First-principles data

Compound	Symmetry	Case	Theory	Result
tetragonal CrBa₂O₃F	#129	neutral barium-site vacancy (VBa) (next to 9 O), supercell of 28 atoms	r²SCAN	M_tot per cell 10 μ_B; largest single-site spin moment (m_max) 2.406 μ_B
monoclinic HfSe₃ (hafnium selenide)	#11	substitutional copper on the selenium site (CuSe) (site 1 of 3), 1 of 24 replaced	r2SCAN+D3(BJ)	a 5.272 Å; lattice parameter b 3.726 Å; cell length c 9.464 Å; average distance from the dopant atom to the nearest neighboring atom 2.400 Å; relative change in mean atomic volume -2.533 %
(11-20) hexagonal Fe-Co-Pt compound FeCoPt surface	#187	t_film = 8.2 Å	EAM (force field)	surface energy σ 2.26 J/m^2
Ta2Co3Al3	P-4m2	Pt substituting for Co (next to 4 Al, 4 Co and 4 Ta), 1 in 12	r²SCAN	N(E) within ~0.4 eV of E_F 0.635 states/eV per atom; spin polarisation of the electronic states near the Fermi level -25.90 %; M_tot per cell 17.22 μ_B; largest single-site spin moment (m_max) 1.600 μ_B